| compound | case | functional | remark | result |
|---|---|---|---|---|
| gas-phase electron-impact dissociative ionization e + SiCl(NH3) → SiCl⁺ + NH3 + 2e | - | B2GP-PLYP-D3(BJ)//ωB97X-D3(BJ) | not checked against measurements | thermochemical threshold energy at 0 K 8.11 eV |
| pristine (111) facet of Cu | ordered monolayer of the carboxylic acid C11H5F17O2 (R-COOH → RCOO* + ½ H2, R = 1H,1H,2H,2H-perfluorodecyl), molecules packed at 3.04 per nm², 1 to a cell | optB88-vdW on rev-vdW-DF2 geometries | not checked against measurements | reaction energy per molecule (from the uncoated surface and the gas, negative if favourable) -1.76 eV |